Calculated properties

When Zr2CrGe2C (R-3m) is calculated with DFT-r2SCAN, the shear modulus G is 78 GPa and the Young modulus is 195 GPa. When CuRh2Se4 (Fd-3m) is calculated with DFT-r2SCAN, the shear modulus G is 24 GPa and the Young modulus is 67 GPa. When Cr3ZnN (P-4m2) is calculated with DFT-r2SCAN, the shear modulus G is 81 GPa and the Young modulus is 202 GPa. We ran r2SCAN+U on Bi2CoMnO6 (R3) and found that its shear modulus G is 51 GPa and its Young modulus is 134 GPa. We ran DFT-r2SCAN on MnAlSi (I4mm) and found that its shear modulus G is 147 GPa and its Young modulus is 344 GPa. We ran DFT-r2SCAN on Be15SiB2C6 (P-4m2) and found that its shear modulus G is 222 GPa and its Young modulus is 483 GPa. We ran r2SCAN+U on NiMnO3 (R3c) and found that its shear modulus G is 119 GPa and its Young modulus is 300 GPa. When TaVC2 (R-3m) (spin-unpolarized) is calculated with DFT-r2SCAN, the shear modulus G is 231 GPa and the Young modulus is 558 GPa. When Bi2B9S9 (P-1) is calculated with r2SCAN+rVV10, the shear modulus G is 28 GPa and the Young modulus is 69 GPa. When tetragonal Heusler Rh2CoSb is calculated with DFT-r2SCAN, the shear modulus G is 84 GPa and the Young modulus is 221 GPa. We ran DFT-r2SCAN on cobalt(II) sulfide (P42/mnm) and found that its shear modulus G is 26 GPa and its Young modulus is 67 GPa. When chalcopyrite copper gallium diselenide is calculated with DFT-r2SCAN, the shear modulus G is 32 GPa and the Young modulus is 84 GPa. When CoTa2O6 (Pbcn) is calculated with r2SCAN+U, the shear modulus G is 77 GPa and the Young modulus is 200 GPa. We ran r2SCAN+rVV10 on NbVTe2 (P2/c) and found that its shear modulus G is 31 GPa and its Young modulus is 82 GPa. We ran r2SCAN+U on copper stannate (P-1) and found that its shear modulus G is 61 GPa and its Young modulus is 159 GPa. We ran r2SCAN+rVV10 on Be2(BO3)(NO3) (Ama2) and found that its shear modulus G is 30.5 GPa and its Young modulus is 82.3 GPa.